Calculated properties

r2SCAN gives NaBaAgGeS4 (I-4, #82) an electron density of states mass of 0.62 m_e, an effective density of conduction states at 300 K of 1.2e+19 per cm³, a distance to the next conduction band of 1.09 eV, a hole mass of 1.3 m_e, a hole density of states mass of 1.3 m_e and an effective density of valence states at 300 K of 3.5e+19 per cm³.
r2SCAN gives Lu3CuO6 (P-1) an electron density of states mass of 2.5 m_e, an effective density of conduction states at 300 K of 9.7e+19 per cm³, a distance to the next conduction band of 4.73 eV, a hole mass of 1.5 m_e, a hole density of states mass of 3.9 m_e and an effective density of valence states at 300 K of 1.9e+20 per cm³.
r2SCAN+rVV10 predicts that RbK2Au3Sb2 (R-3m, #166) has an electron density of states mass of 0.31 m_e, an effective density of conduction states at 300 K of 4.4e+18 per cm³, a distance to the next conduction band of 0.74 eV, a hole mass of 0.45 m_e, a hole density of states mass of 2.4 m_e and an effective density of valence states at 300 K of 9.5e+19 per cm³.
r2SCAN+rVV10 predicts that ordered Cs1.5Na0.5AgP (Pm, #6) has an electron density of states mass of 0.48 m_e, an effective density of conduction states at 300 K of 8.5e+18 per cm³, a distance to the next conduction band of 0.40 eV, a hole mass of 3.3 m_e, a hole density of states mass of 5.0 m_e and an effective density of valence states at 300 K of 2.8e+20 per cm³.